In3N8Sc4Y (space group P2/m), calcium substituting for scandium (CaSc) (site 2 of 2), 1 in 12 by SevenNet-l3i5 (machine-learned potential) → substitution energy E_sub 1.8 eV
NiPdSb (space group F-43m), germanium substituting for antimony (GeSb), 1 in 8 by TPSS (remark: doubtful: it includes the strain energy of another functional's geometry) → substitution energy E_sub 0.4 eV
orthorhombic perovskite O3PbZr (space group Pbam), silver substituting for lead (AgPb) (8-fold site), 1 in 8 by LDA (remark: doubtful: it includes the strain energy of another functional's geometry) → substitution energy E_sub 3.1 eV
RuIr2Co (space group I-4m2), Ag substituting for Ir (site 1 of 2), 1 in 16 by PBEsol (remark: doubtful) → substitution energy E_sub 1.8 eV
GaRu4Zr3 (space group R-3m), silicon substituting for gallium (SiGa), 1 in 4 by r2SCAN → substitution energy E_sub -0.3 eV
BaCu2Si (space group R-3m), Li substituting for Cu, 1 in 16 by r2SCAN → substitution energy E_sub 0.0 eV
Al2MgO4 (space group I41/amd), silver substituting for aluminum (AgAl), 1 in 8 by PBEsol → substitution energy E_sub 8.8 eV
2H-NbSe2, ruthenium substituting for niobium (RuNb), 1 in 8 by r2SCAN+D3(BJ) (remark: doubtful) → substitution energy E_sub 0.9 eV
Pd2Ta (space group Immm), tin substituting for tantalum (SnTa), 1 in 9 by PET-OMAD-S (machine-learned potential) → substitution energy E_sub 0.3 eV
Rh7Ga (space group Fm-3m), Cd substituting for Ga, 1 in 4 by r2SCAN → substitution energy E_sub 1.5 eV
BaCN2 (space group R-3c), Pb substituting for Ba, 1 in 12 by r2SCAN+SOC (remark: doubtful: it includes the strain energy of another functional's geometry) → substitution energy E_sub 4.4 eV
Br3SnTl (space group Cmcm), sulfur substituting for bromine (SBr) (4-fold site), 1 in 18 by PET-OMAD-S (machine-learned potential) → substitution energy E_sub 1.2 eV